* Ba2SrH3O3Br3 in R3, -1% uniaxial strain along [11-20]: optB88-vdW energy relative to the unstrained cell 0.232 meV/atom, uniaxial stress, positive in tension -0.345 GPa